DFT results

* K$_2$In$_2$B$_2$P$_4$O$_{16}$(OH)$_2$ (P$\bar{1}$, no. 2): r2SCAN shifted to the HSE06 gap refractive index n at 45° from [010] (λ = 589 nm) 1.60, refractive index at 589 nm at 35° to the c axis 1.61, n (λ = 589 nm, E at 36° to a) 1.61
* CaMgPuO$_6$ (P$\bar{3}$1c, no. 163): r2SCAN shifted to the HSE06 gap refractive index perpendicular to the c axis at 589 nm 2.39, RI at 589 nm (along c) 2.32
* Cs$_2$KPtO$_2$ (Pnnm, no. 58): r2SCAN+rVV10 shifted to the HSE06 gap RI at 589 nm (along a) 2.02, n (E ∥ b, λ = 589 nm) 2.05, RI at 589 nm (along c) 1.98
* C$_4$H$_{14}$N$_2$O$_{10}$Te$_2$V$_2$ (P$\bar{1}$, no. 2): r2SCAN+U+rVV10 shifted to the HSE06 gap refractive index at 589 nm at 44° to the c axis 1.88, n (λ = 589 nm, E at 12° to a) 1.99, refractive index n at 46° from [010] (λ = 589 nm) 2.07
* PtIrO$_4$ (I4$_1$md, no. 109): r2SCAN shifted to the HSE06 gap refractive index perpendicular to the c axis at 589 nm 1.94, RI at 589 nm (along c) 2.26
* Na$_3$LiZr$_2$Se$_6$ (C2/m, no. 12): r2SCAN shifted to the HSE06 gap index of refraction at 589 nm for light polarized perpendicular to the ab-plane 2.76, n (E ∥ b, λ = 589 nm) 3.20, RI at 589 nm (along a) 3.23
* TlBC$_4$N$_4$ (I4$_1$/a, no. 88): r2SCAN shifted to the HSE06 gap refractive index perpendicular to the c axis at 589 nm 1.74, RI at 589 nm (along c) 1.72
* Na$_2$Bi$_5$AuO$_{11}$ (P4/mbm, no. 127): r2SCAN shifted to the HSE06 gap refractive index perpendicular to the c axis at 589 nm 2.36, RI at 589 nm (along c) 2.48
* AcGaSe$_2$ (P2$_1$/m, no. 11): r2SCAN+rVV10 shifted to the HSE06 gap RI at 589 nm (along c) 3.32, refractive index n at 589 nm for polarisation normal to (100) 3.43, n (E ∥ b, λ = 589 nm) 3.69
* Fr$_2$PdP$_2$ (Cmcm, no. 63): r2SCAN+rVV10 shifted to the HSE06 gap RI at 589 nm (along a) 2.84, n (E ∥ b, λ = 589 nm) 3.98, RI at 589 nm (along c) 4.64
* Rb3NaU3Se8 (C2/m): r2SCAN+rVV10 shifted to the HSE06 gap index of refraction at 589 nm for light polarized perpendicular to the ab-plane 2.08, RI at 589 nm (along a) 2.91, n (E ∥ b, λ = 589 nm) 2.92
* C$_{14}$H$_{12}$N$_2$O$_2$ (P2$_1$/c, no. 14): r2SCAN+rVV10 shifted to the HSE06 gap refractive index at 589 nm at 24° to the c axis 1.97, n (E ∥ b, λ = 589 nm) 2.15, n (λ = 589 nm, E at 37° to a) 2.44
* CrUS4 (P2/m): r2SCAN+rVV10 shifted to the HSE06 gap index of refraction at 589 nm almost perpendicular to the ab-plane 2.61, n (E ∥ b, λ = 589 nm) 3.26, n (λ = 589 nm, E at 3° to a) 3.30
* Bi$_2$MgSe$_4$ (R$\bar{3}$m, no. 166): r2SCAN shifted to the HSE06 gap + spin-orbit coupling refractive index perpendicular to the c axis at 589 nm 4.34, RI at 589 nm (along c) 4.55
* RbCrSe$_2$ (R3m, no. 160): r2SCAN shifted to the HSE06 gap refractive index perpendicular to the c axis at 589 nm 3.45, RI at 589 nm (along c) 2.82
* CsHgBeF$_6$ (C2, no. 5): r2SCAN shifted to the HSE06 gap n (E ∥ b, λ = 589 nm) 1.24, RI at 589 nm (along a) 1.41, RI at 589 nm (along c) 1.78
* NdPuZn2Sb2O2 (P4mm): r2SCAN shifted to the HSE06 gap refractive index perpendicular to the c axis at 589 nm 3.86, RI at 589 nm (along c) 3.78
* TbTmH$_2$Br$_4$ (P$\bar{6}$m2, no. 187): r2SCAN+rVV10 shifted to the HSE06 gap refractive index perpendicular to the c axis at 589 nm 2.18, RI at 589 nm (along c) 2.10
* C$_{13}$H$_{10}$Cl$_2$O$_3$S (P$\bar{1}$, no. 2): r2SCAN+rVV10 shifted to the HSE06 gap n (λ = 589 nm, E at 52° to a) 1.62, refractive index n at 40° from [010] (λ = 589 nm) 1.90, refractive index at 589 nm at 31° to the c axis 1.96
* Rb$_4$MgF$_6$ (R$\bar{3}$c, no. 167): r2SCAN shifted to the HSE06 gap refractive index perpendicular to the c axis at 589 nm 1.43, RI at 589 nm (along c) 1.44
* Li$_5$VO$_4$F (Cc, no. 9): r2SCAN+U shifted to the HSE06 gap n (λ = 589 nm, E at 42° to a) 1.70, n (E ∥ b, λ = 589 nm) 1.72, refractive index at 589 nm at 29° to the c axis 1.82
* Cs$_3$PbGe$_2$Br$_9$ (P$\bar{3}$m1, no. 164): r2SCAN shifted to the HSE06 gap + spin-orbit coupling refractive index perpendicular to the c axis at 589 nm 2.79, RI at 589 nm (along c) 2.81
* MoTeSe (P$\bar{3}$m1, no. 164): r2SCAN+rVV10 shifted to the HSE06 gap refractive index perpendicular to the c axis at 589 nm 5.13, RI at 589 nm (along c) 3.86
* ZnVO$_3$ (P$\bar{1}$, no. 2): r2SCAN+U shifted to the HSE06 gap refractive index at 589 nm at 31° to the c axis 1.90, n (λ = 589 nm, E at 32° to a) 1.96, refractive index n at 46° from [010] (λ = 589 nm) 2.12